Simulation summary

the Sc4PdGa3 (110) surface (P4/mmm, tetragonal) (slab thickness = 11.7 Å) was studied in DFT (PBEsol), where its surface energy equals 1.4 J/m2.